DFT results

At the r²SCAN level, the cesium sodium mercury sulfide CsNaHgS2 (space group I-4m2) shows a mean atomic volume of 28.1 Å³/atom.